DFT results

DFT (r2SCAN) run on AgCu2Sn in P4mm finished: formation enthalpy = 0.15 eV/atom
DFT (r2SCAN) run on A15 Fe, biaxially strained by +1.2% in the (001) plane finished: lowest Γ-point phonon frequency excluding acoustic modes (imaginary reported as negative) = 95.51 cm⁻¹
DFT-LDA run on Ti₇Sc in P-6m2, No. 187 finished: computed energy gap = 0.00 eV
WC run on CuNb in P4/mmm, No. 123 finished: average DOS within approximately ±0.2 eV of the Fermi level = 0.839 states/eV per atom, average v_F = 5.402 10⁵ m/s
TPSS run on Cd₃Pt in P4/mmm, No. 123 finished: average DOS within approximately ±0.2 eV of the Fermi level = 0.326 states/eV per atom
PET-OMat-S (machine-learned potential) run on Zn₂Cd₃Se₂Te₃ in R3m, No. 160 finished: incompressibility = 41 GPa
DFT (r2SCAN) run on SrZrO3 in Pnma, +2.25% shear strain between [010] and [100] finished: mean nearest-neighbour distance = 2.183 Å, min. Sr–1NN distance = 2.520 Å, d_max from Sr to its first coordination shell = 2.934 Å
DFT (r2SCAN) run on NbCo5 in Cmmm finished: unit-cell edge length a = 3.558 Å, unit-cell parameter c = 3.577 Å, crystallographic density D_x = 9.172 g/cm³, mean nearest-neighbour distance = 2.458 Å, mean bond length at the Nb site for 12-fold coordination = 2.594 Å